DFT results

crystal  space group  system  theory  result
cubic CaGeSe2  Fd-3m, cubic  -  HSE06  onset of strong absorption (10 per μm) 2.848 eV; reflectance at 589 nm 30.67 %; refractive index at 589 nm 3.482; extinction coefficient at 589 nm 0.000; refractive index at 193 nm 0.776; extinction coefficient at 193 nm 2.834
orthorhombic C7H9N  Fdd2, orthorhombic  external pressure of 1 GPa  DD-r2SCANH  theoretical band gap 6.97 eV